{"formula": "AlGaHgS₃Se", "sg": "P1", "xc": "optB86b-vdW", "remark": "doubtful: it includes the strain energy of another functional's geometry", "E_f [eV atom⁻¹]": -0.75}
{"formula": "inverse perovskite PbSr₃O", "xc": "SevenNet-l3i5 (machine-learned potential)", "E_f [eV atom⁻¹]": -1.45}
{"formula": "NaZnSb", "sg": "P63/mmc", "xc": "PET-MAD-S 1.6 (machine-learned potential)", "E_f [eV atom⁻¹]": -0.42}
{"formula": "AlNiFeTa", "sg": "F4̄3m", "xc": "revTPSS", "E_f [eV atom⁻¹]": -0.38}
{"formula": "Heusler InPd₂Zr", "xc": "TM", "E_f [eV atom⁻¹]": -0.73}
{"formula": "CdPb₆STe₆", "sg": "R3m", "xc": "optB88-vdW", "remark": "doubtful: it includes the strain energy of another functional's geometry", "E_f [eV atom⁻¹]": -0.43}
{"formula": "SnAuSc", "sg": "P6₃mc", "xc": "PET-MAD-S 1.6 (machine-learned potential)", "E_f [eV atom⁻¹]": -0.75}
{"formula": "calcium disulfide", "sg": "I4/mcm", "xc": "DFT (PBEsol)", "E_f [eV atom⁻¹]": -1.45}